Crystal & Space group & System & Functional & Remark & Result \\
\hline
Hf5Te4 & I4/m & Ir substituting for Hf (13-fold site), 1 in 15 & MS0 & - & D(E) averaged from about 0.4 eV below to about 0.4 eV above EF 0.568 states/eV per atom \\
ZrMnPt₂(100) surface & I-4m2 & 5.9 Å film & HSE06 & - & D(E) averaged from about 0.2 eV below to about 0.2 eV above EF 0.524 states/eV per atom; spin polarization near the Fermi level -2.48 %; largest single-site spin moment (m_max) 4.410 μB \\
InNH5OF4 & P-1 & neutral F vacancy (site 4 of 4), 24-atom cell & r2SCAN & - & cell spin magnetic moment 1 μB; largest single-site spin moment (m_max) 0.381 μB \\
Y₂Au₂Bi(101) surface & P4/mbm & 10.3 Å film & EV93 & - & D(E) averaged from about 0.2 eV below to about 0.2 eV above EF 0.621 states/eV per atom \\
Zr₂TiN₂(010) surface & C2/m & 9.2 Å film & WC & - & vacuum work function 2.8 eV \\
Sc₅Sb₄Bi & Immm & - & MS-PBEl & doubtful: it includes the strain energy of another functional's geometry & formation enthalpy -0.9 eV/atom \\
Sr₆Pt₂Au(11-20) surface & P-31m & 3.7 Å film & HSE06 & - & calculated bandgap 0.0 eV \\
YbZn₂As₂(11-20) surface & P-3m1 & 4.1 Å film & r²SCAN+SOC & - & ionization potential 3.4 eV \\